Calculated properties

| crystal | symmetry | case | method | conduction-band DOS effective mass from HSE06 [m0] |
|---|---|---|---|---|
| SbTeI | C2/m | carriers: electrons | HSE06 with spin-orbit coupling where it matters, at 300 K | 0.57 |